- 4 micron thick silicon with a doping level of 6E14/cm³ and containing Te-Ga centers: VASP (PBE, one k-point) first level above the valence band edge 0.836 eV, conduction band edge minus last level energy 0.318 eV, dark current density (log10) -19.4 A/cm²
- 15 micron thick silicon with a doping level of 1E14/cm³ and containing S-Sn centers: VASP (PBE, one k-point) first level above the valence band edge 0.358 eV, conduction band edge minus last level energy 0.454 eV, dark current density (log10) -16.2 A/cm²
- tellurium–aluminum defect in 3-micron-thick silicon with a doping level of 2e15/cm³: VASP (PBE, full mesh) first level above the valence band edge 0.866 eV, conduction band edge minus last level energy 0.288 eV, dark current density (log10) -20.0 A/cm²
- tellurium in a 4-micron silicon layer with a doping density of 6×10^14 cm^-3: PBE plus HSE06's difference at one k-point, with HSE06 band edges first level above the valence band edge 0.643 eV, conduction band edge minus last level energy 0.210 eV
- oxygen–germanium defect in 2-micron-thick silicon with a doping level of 5e15/cm³: VASP (PBE, one k-point) first level above the valence band edge 0.694 eV, conduction band edge minus last level energy 0.461 eV, dark current density (log10) -16.4 A/cm²
- tellurium–tin defect in 4-micron-thick silicon with a doping level of 1e15/cm³: VASP (PBE, full mesh) first level above the valence band edge 0.551 eV, conduction band edge minus last level energy 0.334 eV, dark current density (log10) -17.4 A/cm²
- oxygen–tin defect in 3-micron-thick silicon with a doping level of 1.2e15/cm³: VASP (PBE, one k-point) first level above the valence band edge 0.974 eV, conduction band edge minus last level energy 0.180 eV, dark current density (log10) -20.2 A/cm²